Compound & Theory & Directionally averaged hole effective mass (harmonic mean) [mₑ] & G$_{VRH}$ [GPa] & Young's modulus (Voigt–Reuss–Hill average) [GPa] & c$_{11}$ [GPa] & c$_{12}$ [GPa] & measured \\
\hline
AlN & DFT (PBE) & 0.653 & 119.0 & 296.6 & 371.9 & 129.7 & shear modulus = 127 GPa (ceramic), Young's modulus = 340 GPa, C11 = 410 GPa (wurtzite, 300 K), C12 = 149 GPa \\